According to r²SCAN+SOC, holes in Li₄(OH)₃Br in P2₁/m, no. 11 (remark: The holes are so heavy that they may hop rather than move in bands, which the calculation assumes) has a Seebeck coefficient α for a doping density of 1e+18/cm³ at 300 K of 709 μV/K, a Seebeck coefficient α for a doping density of 1e+19/cm³ at 300 K of 511 μV/K, a Seebeck coefficient α for a doping density of 1e+20/cm³ at 300 K of 318 μV/K and a Seebeck coefficient α for a doping density of 1e+21/cm³ at 300 K of 151 μV/K.
According to r²SCAN+SOC, electrons in LiSi₂B in P4₂/nmc, no. 137 has a Seebeck coefficient α for a doping density of 1e+18/cm³ at 300 K of -615 μV/K, a Seebeck coefficient α for a doping density of 1e+19/cm³ at 300 K of -418 μV/K, a Seebeck coefficient α for a doping density of 1e+20/cm³ at 300 K of -232 μV/K and a Seebeck coefficient α for a doping density of 1e+21/cm³ at 300 K of -98 μV/K.
According to r²SCAN+SOC, holes in BiInTe₃ in P2₁/m, no. 11 (remark: The undoped crystal's own electrons and holes change the coefficient by 10 μV/K or more up to 10¹⁹ per cm³ at 300 K, up to 10²⁰ at 600 K and up to 10²⁰ at 900 K, and the second set's often at heavier doping and lower temperature too. Those values, of which some even have their sign reversed, hang on the gap, and on giving electrons and holes the same relaxation time. r2SCAN usually makes a gap too narrow. HSE06 gives these bands a gap of 0.24 eV) has a Seebeck coefficient α for a doping density of 1e+18/cm³ at 300 K of -5 μV/K, a Seebeck coefficient α for a doping density of 1e+19/cm³ at 300 K of 305 μV/K, a Seebeck coefficient α for a doping density of 1e+20/cm³ at 300 K of 176 μV/K and a Seebeck coefficient α for a doping density of 1e+21/cm³ at 300 K of 50 μV/K.
According to r²SCAN+SOC, holes in C₆H₅O₃PSn in Cc, no. 9 (remark: The holes are so heavy that they may hop rather than move in bands, which the calculation assumes) has a Seebeck coefficient α for a doping density of 1e+18/cm³ at 300 K of 726 μV/K, a Seebeck coefficient α for a doping density of 1e+19/cm³ at 300 K of 528 μV/K, a Seebeck coefficient α for a doping density of 1e+20/cm³ at 300 K of 329 μV/K and a Seebeck coefficient α for a doping density of 1e+21/cm³ at 300 K of 134 μV/K.
According to r²SCAN+SOC, electrons in BaSr₃Zr₄O₁₂ in Pm, no. 6 has a Seebeck coefficient α for a doping density of 1e+18/cm³ at 300 K of -498 μV/K, a Seebeck coefficient α for a doping density of 1e+19/cm³ at 300 K of -305 μV/K, a Seebeck coefficient α for a doping density of 1e+20/cm³ at 300 K of -151 μV/K and a Seebeck coefficient α for a doping density of 1e+21/cm³ at 300 K of -62 μV/K.
At the HSE06+SOC level, electrons in K₄GeO₄ in P1̄, no. 2 shows a Seebeck coefficient α for a doping density of 1e+18/cm³ at 300 K of -392 μV/K, a Seebeck coefficient α for a doping density of 1e+19/cm³ at 300 K of -203 μV/K and a Seebeck coefficient α for a doping density of 1e+20/cm³ at 300 K of -63 μV/K.
At the HSE06+SOC level, holes in BaSrTe₂ in R3̄m, no. 166 shows a Seebeck coefficient α for a doping density of 1e+18/cm³ at 300 K of 460 μV/K, a Seebeck coefficient α for a doping density of 1e+19/cm³ at 300 K of 268 μV/K, a Seebeck coefficient α for a doping density of 1e+20/cm³ at 300 K of 107 μV/K and a Seebeck coefficient α for a doping density of 1e+21/cm³ at 300 K of 30 μV/K.
According to r²SCAN+SOC, electrons in NaPt3O4 in Pm-3n (remark: The undoped crystal's own electrons and holes change the coefficient by 10 μV/K or more up to 10²¹ per cm³ at 300 K, up to 10²¹ at 600 K and up to 10²¹ at 900 K, and the second set's often at heavier doping and lower temperature too. Those values, of which some even have their sign reversed, hang on the overlap, and on giving electrons and holes the same relaxation time. r2SCAN can close a real gap) has a Seebeck coefficient α for a doping density of 1e+18/cm³ at 300 K of 4 μV/K, a Seebeck coefficient α for a doping density of 1e+19/cm³ at 300 K of 4 μV/K, a Seebeck coefficient α for a doping density of 1e+20/cm³ at 300 K of 5 μV/K and a Seebeck coefficient α for a doping density of 1e+21/cm³ at 300 K of 7 μV/K.